First-principles data

MgLuAu2Zn2 (P-3m1) by PET-OMat-S (machine-learned potential) -> volume 18.8 Å³/atom
Gd2Co2Si5Ge (Amm2) by MACE-MPA-0 (machine-learned potential) -> volume 16.3 Å³/atom
LiNbIrTl (F-43m) by PBEsol on HSE06 bands + spin-orbit coupling -> orientation-averaged electron mobility at 300 K 35.52 cm²/(V s), isotropically averaged hole mobility (T = 300 K) 433.3 cm²/(V s)
ScNi4Ga (F-43m) by HISS -> calculated bandgap 0.00 eV
TiNb2Mo3 (Cmm2), (100) in-plane biaxial strain of +1.2% by DFT-LDA -> electronic density of states near the Fermi level (within about 0.2 eV) 1.061 states/eV per atom
RbNaAuAs (Ama2) by r2SCAN meta-GGA -> total (electronic + ionic) dielectric constant 19.4
anti-CdI2-type dititanium monoxide, +4.5% shear deformation between [11-20] and [1-100] by DFT-LDA (remark: without LO-TO splitting) -> ω_max(Γ) 545 cm-1
FrKBr2 (R-3m) by GGA-PBEsol -> bulk modulus K 13 GPa
La2CrMoO8 (C2), +1% uniaxial deformation along [001] by GGA-PBEsol -> lowest zone-centre optic mode frequency (negative when imaginary) -66.40 cm-1
KRbNaBiF6 (F-43m) by r2SCAN meta-GGA (remark: without LO-TO splitting) -> ω_max(Γ) 488 cm-1
MgAuAl4 (C2/m) by GGA-PBEsol (remark: without LO-TO splitting) -> ω_max(Γ) 326 cm-1
KGeAs (P3m1) by PBEsol+D3 (remark: without LO-TO splitting) -> ω_max(Γ) 262 cm-1
Sn3C5 (P-43m) by GGA-PBEsol -> electronic density of states near the Fermi level (within about 0.2 eV) 0.195 states/eV per atom
NiAgIn (Imma) by HSE06 hybrid DFT (remark: doubtful: it includes the strain energy of another functional's geometry) -> formation energy from the elements 0.01 eV per atom
SnHg2ZnTe4 (R3m) by DFT-LDA -> hole effective mass (harmonic mean over directions) 0.359 mₑ
HfTi2GeO8 (Cmm2) by DFT-LDA (remark: doubtful: it includes the strain energy of another functional's geometry) -> formation energy from the elements -3.11 eV per atom
Ti4VPd3 (P4/mmm) by WC -> electronic density of states near the Fermi level (within about 0.2 eV) 1.178 states/eV per atom
MgPb2I6 (C2/m) by r2SCAN+rVV10 -> lattice parameter along the a axis 16.19 Å, b lattice parameter 4.391 Å, cell parameter along the c axis 10.47 Å, density 5.503 g/cm³, mean distance to the closest neighbouring atom 3.066 Å, conventional unit cell angle β 103.4 deg
NbSSe (P3m1) by rVV10 -> volume 21.6 Å³/atom
La7In (Fm-3m), +1.5% uniaxial deformation along [110] by PET-MAD-S 1.6 (machine-learned potential) (remark: doubtful: this method may have relaxed the cell to another structure than the given one; without LO-TO splitting) -> ω_max(Γ) 96 cm-1
AgTaCu2 (P-6m2) by optB88-vdW (remark: doubtful: it includes the strain energy of another functional's geometry) -> formation energy from the elements 0.18 eV per atom
Pd2AgGa (P4/mmm) by r2SCAN+SOC -> volume 15.2 Å³/atom
ditantalum pentoxide (Cmmm), (001) in-plane biaxial strain of +1% by GGA-PBEsol (remark: doubtful) -> lattice thermal conductivity (κxx + κyy + κzz)/3 at 300 K 12.88 W/mK, average lattice thermal conductivity of the isotopically pure crystal at 300 K 12.88 W/mK; vs expt.: Ta2O5 (phase not stated): thermal conductivity 0.2 W/(m K) (thin film coating, photothermal displacement)
Hf2C (P-3m1) by r2SCAN+SOC -> electronic density of states near the Fermi level (within about 0.2 eV) 0.630 states/eV per atom, ⟨vF⟩ 3.504 10⁵ m/s